{"formula": "Hf3Nb3CoSb2", "sg": "P-62m", "xc": "r²SCAN", "volume per atom [A^3/atom]": 19.2}
{"formula": "Pd5Se4", "sg": "P2_1/c", "xc": "r²SCAN", "elastic-constant Debye temperature TD [K]": 240.2}
{"formula": "Fe3PtNi4", "sg": "I4/mmm", "xc": "r²SCAN", "average DOS within approximately ±0.4 eV of the Fermi level [states/eV per atom]": 0.591, "spin polarization near EF [%]": -54.87, "largest atomic spin magnetic moment [μ_B]": 3.184}
{"formula": "La2Zn6SiGe", "sg": "Amm2", "xc": "r²SCAN", "shear sound speed (polycrystalline) [km s⁻¹]": 2.899, "elastic-constant Debye temperature TD [K]": 357.9}